Calculated properties

[r²SCAN] beta-dirubidium oxalate: Rb root mean square displacement (1D RMSD) at 0 K = 0.052 Å, C root mean square displacement (1D RMSD) at 0 K = 0.060 Å, O root mean square displacement (1D RMSD) at 0 K = 0.075 Å
[r²SCAN] Ni-Ga compound NiGa₅ (I4/mcm): Ni root mean square displacement (1D RMSD) at 0 K = 0.044 Å, Ga root mean square displacement (1D RMSD) at 0 K = 0.047 Å
[r²SCAN] half-Heusler TaFeSb: Ta root mean square displacement (1D RMSD) at 0 K = 0.027 Å, Fe root mean square displacement (1D RMSD) at 0 K = 0.035 Å, Sb root mean square displacement (1D RMSD) at 0 K = 0.030 Å
[r²SCAN] RbIn(SeO₄)₂ (R-3): Rb root mean square displacement (1D RMSD) at 0 K = 0.058 Å, In root mean square displacement (1D RMSD) at 0 K = 0.038 Å, Se root mean square displacement (1D RMSD) at 0 K = 0.039 Å, O root mean square displacement (1D RMSD) at 0 K = 0.067 Å
[r2SCAN+rVV10] Na₃Ca₃AlSb₄ (sodium calcium aluminum antimonide) (P6₃mc): Na root mean square displacement (1D RMSD) at 0 K = 0.080 Å, Ca root mean square displacement (1D RMSD) at 0 K = 0.058 Å, Al root mean square displacement (1D RMSD) at 0 K = 0.055 Å, Sb root mean square displacement (1D RMSD) at 0 K = 0.042 Å
[r2SCAN+U] CaCr2O4 (Pnma): Ca root mean square displacement (1D RMSD) at 0 K = 0.043 Å, Cr root mean square displacement (1D RMSD) at 0 K = 0.035 Å, O root mean square displacement (1D RMSD) at 0 K = 0.050 Å
[r²SCAN] BiInTeO₆ (P-31c): Bi root mean square displacement (1D RMSD) at 0 K = 0.032 Å, In root mean square displacement (1D RMSD) at 0 K = 0.035 Å, Te root mean square displacement (1D RMSD) at 0 K = 0.029 Å, O root mean square displacement (1D RMSD) at 0 K = 0.057 Å
[r2SCAN+U] Ca₄MnO₅ (calcium manganese oxide) (I4/m): Ca root mean square displacement (1D RMSD) at 0 K = 0.044 Å, Mn root mean square displacement (1D RMSD) at 0 K = 0.049 Å, O root mean square displacement (1D RMSD) at 0 K = 0.059 Å
[r2SCAN+rVV10] Y₂MnTe₄ (yttrium manganese telluride) (Fd-3m): Y root mean square displacement (1D RMSD) at 0 K = 0.044 Å, Mn root mean square displacement (1D RMSD) at 0 K = 0.051 Å, Te root mean square displacement (1D RMSD) at 0 K = 0.042 Å
[r2SCAN+U] Sr₂InMoO₆ (strontium indium molybdenum oxide) (P2₁/c): Sr root mean square displacement (1D RMSD) at 0 K = 0.041 Å, In root mean square displacement (1D RMSD) at 0 K = 0.031 Å, Mo root mean square displacement (1D RMSD) at 0 K = 0.030 Å, O root mean square displacement (1D RMSD) at 0 K = 0.060 Å
[r²SCAN] RhSb3 (Im-3): Rh root mean square displacement (1D RMSD) at 0 K = 0.032 Å, Sb root mean square displacement (1D RMSD) at 0 K = 0.034 Å
[r²SCAN] YMoN₃ (yttrium molybdenum nitride) (P2₁/m): Y root mean square displacement (1D RMSD) at 0 K = 0.036 Å, Mo root mean square displacement (1D RMSD) at 0 K = 0.031 Å, N root mean square displacement (1D RMSD) at 0 K = 0.056 Å
[r²SCAN] Ti5B6 (Cmmm): Ti root mean square displacement (1D RMSD) at 0 K = 0.036 Å, B root mean square displacement (1D RMSD) at 0 K = 0.053 Å
[r²SCAN] Ba₂Zn₂As₂O (C2/m): Ba root mean square displacement (1D RMSD) at 0 K = 0.040 Å, Zn root mean square displacement (1D RMSD) at 0 K = 0.047 Å, As root mean square displacement (1D RMSD) at 0 K = 0.043 Å, O root mean square displacement (1D RMSD) at 0 K = 0.067 Å
[r²SCAN] MgIrTaO₆ (magnesium iridium tantalum oxide) (P4₂nm): Mg root mean square displacement (1D RMSD) at 0 K = 0.049 Å, Ir root mean square displacement (1D RMSD) at 0 K = 0.025 Å, Ta root mean square displacement (1D RMSD) at 0 K = 0.028 Å, O root mean square displacement (1D RMSD) at 0 K = 0.053 Å
[r2SCAN+U] Ni₂CoTeO₆ (R3): Ni root mean square displacement (1D RMSD) at 0 K = 0.038 Å, Co root mean square displacement (1D RMSD) at 0 K = 0.041 Å, Te root mean square displacement (1D RMSD) at 0 K = 0.027 Å, O root mean square displacement (1D RMSD) at 0 K = 0.052 Å
[r²SCAN] lanthanum(III) molybdate (C2/c): La root mean square displacement (1D RMSD) at 0 K = 0.035 Å, Mo root mean square displacement (1D RMSD) at 0 K = 0.038 Å, O root mean square displacement (1D RMSD) at 0 K = 0.064 Å
[r2SCAN+rVV10] TlAgThSe3 (Cmcm): Tl root mean square displacement (1D RMSD) at 0 K = 0.051 Å, Ag root mean square displacement (1D RMSD) at 0 K = 0.049 Å, Th root mean square displacement (1D RMSD) at 0 K = 0.032 Å, Se root mean square displacement (1D RMSD) at 0 K = 0.045 Å
[r²SCAN] Be₄Te₃Se (P-4m2): Be root mean square displacement (1D RMSD) at 0 K = 0.069 Å, Te root mean square displacement (1D RMSD) at 0 K = 0.036 Å, Se root mean square displacement (1D RMSD) at 0 K = 0.040 Å
[r²SCAN] Sr₄Sb₆O₁₉ (I23): Sr root mean square displacement (1D RMSD) at 0 K = 0.043 Å, Sb root mean square displacement (1D RMSD) at 0 K = 0.029 Å, O root mean square displacement (1D RMSD) at 0 K = 0.055 Å
[r2SCAN+U] MgFeRhO₄ (magnesium iron rhodium oxide) (P4₁22): Mg root mean square displacement (1D RMSD) at 0 K = 0.048 Å, Fe root mean square displacement (1D RMSD) at 0 K = 0.038 Å, Rh root mean square displacement (1D RMSD) at 0 K = 0.029 Å, O root mean square displacement (1D RMSD) at 0 K = 0.051 Å
[r²SCAN] NdAl3(BO3)4 (R32): Nd root mean square displacement (1D RMSD) at 0 K = 0.033 Å, Al root mean square displacement (1D RMSD) at 0 K = 0.043 Å, B root mean square displacement (1D RMSD) at 0 K = 0.049 Å, O root mean square displacement (1D RMSD) at 0 K = 0.052 Å
[r²SCAN] Cs₂KCuF₆ double perovskite: Cs root mean square displacement (1D RMSD) at 0 K = 0.046 Å, K root mean square displacement (1D RMSD) at 0 K = 0.055 Å, Cu root mean square displacement (1D RMSD) at 0 K = 0.040 Å, F root mean square displacement (1D RMSD) at 0 K = 0.070 Å
[r²SCAN] lithium zinc orthogermanate (Pmn2₁): Li root mean square displacement (1D RMSD) at 0 K = 0.078 Å, Zn root mean square displacement (1D RMSD) at 0 K = 0.043 Å, Ge root mean square displacement (1D RMSD) at 0 K = 0.036 Å, O root mean square displacement (1D RMSD) at 0 K = 0.055 Å
[r²SCAN] yttrium oxide fluoride (Pnma): Y root mean square displacement (1D RMSD) at 0 K = 0.034 Å, O root mean square displacement (1D RMSD) at 0 K = 0.054 Å, F root mean square displacement (1D RMSD) at 0 K = 0.058 Å
[r²SCAN] Mn-Cu-Sn compound MnCu₄Sn (F-43m): Mn root mean square displacement (1D RMSD) at 0 K = 0.050 Å, Cu root mean square displacement (1D RMSD) at 0 K = 0.045 Å, Sn root mean square displacement (1D RMSD) at 0 K = 0.038 Å
[r²SCAN] calcium boride (Pm-3m): Ca root mean square displacement (1D RMSD) at 0 K = 0.059 Å, B root mean square displacement (1D RMSD) at 0 K = 0.054 Å
[r²SCAN] La₃CuSnS₇ (lanthanum copper tin sulfide) (P6₃): La root mean square displacement (1D RMSD) at 0 K = 0.037 Å, Cu root mean square displacement (1D RMSD) at 0 K = 0.051 Å, Sn root mean square displacement (1D RMSD) at 0 K = 0.038 Å, S root mean square displacement (1D RMSD) at 0 K = 0.053 Å
[r²SCAN] SrCaAl₂Si₂N₆ (P1): Sr root mean square displacement (1D RMSD) at 0 K = 0.039 Å, Ca root mean square displacement (1D RMSD) at 0 K = 0.050 Å, Al root mean square displacement (1D RMSD) at 0 K = 0.042 Å, Si root mean square displacement (1D RMSD) at 0 K = 0.039 Å, N root mean square displacement (1D RMSD) at 0 K = 0.052 Å
[r²SCAN] Sr-Co-Al compound SrCo₂Al₉ (P6/mmm): Sr root mean square displacement (1D RMSD) at 0 K = 0.050 Å, Co root mean square displacement (1D RMSD) at 0 K = 0.037 Å, Al root mean square displacement (1D RMSD) at 0 K = 0.052 Å
[r²SCAN] Na2ThF6 (P321): Na root mean square displacement (1D RMSD) at 0 K = 0.075 Å, Th root mean square displacement (1D RMSD) at 0 K = 0.030 Å, F root mean square displacement (1D RMSD) at 0 K = 0.066 Å
[r²SCAN] Gd₂WO₆ (gadolinium tungsten oxide) (P2₁2₁2₁): Gd root mean square displacement (1D RMSD) at 0 K = 0.032 Å, W root mean square displacement (1D RMSD) at 0 K = 0.027 Å, O root mean square displacement (1D RMSD) at 0 K = 0.057 Å